Task: estimate the r2SCAN+D3(BJ) result for zinc tin nitride (space group P2₁/c).
Answer: shortest distance from Sn to another atom 2.034 Å